DFT results

* monoclinic Zn$_4$MgO$_5$ (No. 12): LDA (remark: doubtful: it includes the strain energy of another functional's geometry) formation enthalpy -2.00 eV/atom
* Ta3Nb3Fe7 (R3m): optB86b-vdW magnetization M 0.55 μB per atom
* cubic Rb$_2$S, (111) slab, 4.5 Å thick: PBE+D4 electron affinity χ 1.16 eV
* rhombohedral AuInSb$_2$ (No. 160): PBE near-Fermi-level density of states (DOS, window half-width ≈ 0.2 eV) 0.662 states/eV per atom, mean Fermi velocity ⟨v$_F$⟩ 5.712 10⁵ m/s
* SrFe2As2 (I4/mmm), neutral As-on-Fe antisite, 25-atom cell: PBE (remark: doubtful) near-Fermi-level density of states (DOS, window half-width ≈ 0.4 eV) 0.802 states/eV per atom, spin polarization ratio near the Fermi energy -5.39 %, net μ$_{spin}$ per cell 2.097 Bohr magnetons, largest atomic spin magnetic moment 1.657 Bohr magnetons
* monoclinic Pd$_2$Pt$_2$GeSi (No. 8), $\mathrm{Zn_{Si}}$ center (next to 4 Pd and 4 Pt), 1 in every 6 substituted: r2SCAN (remark: doubtful: it includes the strain energy of another functional's geometry) substitutional energy 0.93 eV
* 4H-SiC, (10$\bar{1}$0) slab, 8.0 Å layer with hydrogen surface passivation: PBE distance between the slab's top and bottom atomic planes, not counting H 7.114 angstrom, smallest separation between two non-hydrogen atoms 1.883 angstrom
* anatase-type SnO$_2$, $\mathrm{Bi_{Sn}}$ center, 1 in every 10 substituted: PET-OMAD-S+D3(BJ) (machine-learned potential) substitutional energy 2.76 eV
* orthorhombic GaLiS$_2$ (No. 31), $\mathrm{Va_{S}}^{0}$ center (next to 3 Ga and 1 Li), supercell of 32 atoms: PBEsol average outward breathing displacement of the defect's nearest neighbours -0.010 angstrom, maximum host-atom displacement Δr$_{max}$ 0.718 angstrom
* Pb2ZrTiO6 (P4mm), neutral O vacancy (next to 1 Zr), 30-atom cell, from the pure elements: PBE defect formation enthalpy ΔH$_f$ 4.84 eV
* monoclinic GaInSe$_2$ (No. 8), two-dimensional structure, 2L: LDA directionally averaged hole effective mass (harmonic mean) 2.188 m_e
* W4MoS10 (Cm), neutral Mo-on-S antisite (site 2 of 10), 30-atom cell: rVV10 theoretical largest gap near E$_F$ 0.311 eV, theoretical energy gap between occupied and unoccupied states 0.239 eV
* monoclinic SnPb$_4$Te$_2$S$_3$ (No. 12): MACE-MPA-0 (machine-learned potential) formation enthalpy -0.44 eV/atom
* In5GaN6 (P31m), (10-10) surface, 5.2 Å film: optB88-vdW ionization potential (IP) 5.28 eV
* rhombohedral Sr$_2$NF (No. 166), (11$\bar{2}$0) slab, 7.6 Å thick: PBE mean distance to the closest neighbouring atom 2.438 angstrom, slab thickness d between the centres of the outermost atoms 5.579 angstrom, minimum atomic pair distance r$_{min}$ 2.401 angstrom
* rock-salt YP (No. 225), $\mathrm{La_{Y}}$ center, 1 in every 16 substituted: r2SCAN substitutional energy 0.38 eV
* trigonal ZnMgO$_2$ (No. 156), $\mathrm{Cu_{Zn}}$ center (site 1 of 2), 1 in every 8 substituted: PBEsol substitutional energy 2.59 eV
* trigonal Sn$_3$GeSe$_8$ (No. 164), $\mathrm{Bi_{Sn}}$ center (site 1 of 2), 1 in every 9 substituted: PBE+D3 theoretical energy gap between occupied and unoccupied states 0.000 eV
* trigonal GeSSe (No. 156), two-dimensional structure, 1L: LDA (remark: doubtful) ionization potential (IP) 5.98 eV
* MnNiF4 (Cmmm): PBEsol largest atomic spin magnetic moment 3.999 Bohr magnetons
* hexagonal CoSe (No. 194), (11$\bar{2}$0) slab, 3.5 Å thick: r2SCAN near-Fermi-level density of states (DOS, window half-width ≈ 0.4 eV) 0.712 states/eV per atom
* orthorhombic SnTiBa$_2$O$_6$ (No. 38), $\mathrm{Va_{O}}^{0}$ center (next to 1 Sn and 1 Ti), relative to the pure elements, supercell of 40 atoms: WC (remark: doubtful: it includes the strain energy of another functional's geometry) defect formation enthalpy ΔH$_f$ 4.19 eV
* CuPt-ordered GaAlAs$_2$, (11$\bar{2}$0) slab, 8.1 Å thick: HSE06@PBE electron affinity χ 3.79 eV
* tetragonal CoFeCeGe$_2$ (No. 119), (100) slab, 4.0 Å thick: PBE (remark: doubtful: it includes the strain energy of another functional's geometry) surface energy per unit area 1.34 J/m²
* Pb6SeS5 (C2/m), (010) surface, 19.2 Å film: r2SCAN ionization potential (IP) 4.49 eV
* HfMoN2 (P-6m2), (11-20) surface, 7.3 Å film: PET-OMAD-S (machine-learned potential) surface energy per unit area 1.31 J/m²
* Si-III, (110) slab, 7.1 Å layer with hydrogen surface passivation: RPBE (remark: doubtful: it includes the strain energy of another functional's geometry) γ (relative to bulk and molecular H$_2$) 0.130 J/m²
* tetragonal Si$_2$WGeO$_8$ (No. 121): PBE0@PBE theoretical band-gap energy 2.75 eV
* Sc3Al2N5 (Immm), (010) surface, 8.8 Å film: PBEsol electron affinity χ 3.17 eV
* tetragonal TaTe$_4$ (No. 124), (100) slab, 6.6 Å thick: LDA electron work function 4.99 eV
* tetragonal Ge$_5$SiN$_8$ (No. 82), $\mathrm{Va_{N}}^{0}$ center (next to 3 Ge), supercell of 28 atoms: PBE average outward breathing displacement of the defect's nearest neighbours -0.104 angstrom, maximum host-atom displacement Δr$_{max}$ 0.190 angstrom
* tetragonal HgMgS$_2$ (No. 123), (110) slab, 8.1 Å thick: PBEsol electron work function 4.97 eV